## Y4SbAsSe2 in P2/m
r²SCAN+rVV10 results
average Y Bader charge: 1.74 e
average Sb Bader charge: -1.83 e
average As Bader charge: -1.98 e
average Se Bader charge: -1.58 e